compound; system; functional; remark; ground-state Bader charge of Hf [e]; Bader atomic charge q(Hf) in the core-hole final state, hole charge counted [e]
bare monoclinic HfO2(-111); "surface Hf atom (bonded to 6 O, and to Cl of the adsorbate; 0.9 Å below the adsorbate-free surface's top heavy atom) beside the adsorbed product of the step SiMe3Cl → SiMe3* + Cl*, coverage 0.76 per nm²"; r2SCAN on r2SCAN+rVV10 geometries; the product may have lower forms; 2.64; 2.75